DFT results

* hydroxylated α-cristobalite SiO₂(101) (single silanols, 4.9 OH/nm²), Sb atom (in C5H14OSbSeSi; bonded to O and Se, and to O of the surface) of the adsorbed product of the step O-Sb(OEt)2* + Se(SiMe3)2 → O-Sb(OEt)(Se(SiMe3))* + SiMe3(OEt) (earlier: Sb(OEt)3 binds at O-H and loses OEt as EtOH), adsorbate coverage of 0.61 per nm²: PBEsol ΔSCF on r²SCAN+rVV10 geometries (remark: not checked against measurements; the product may have lower forms; less sure, as electrons probably drifted into a level that the hole pulls down) core-level Sb 3d5/2 binding-energy shift (relative to Sb bonded to 3 O in gaseous Sb(OEt)3) -0.05 eV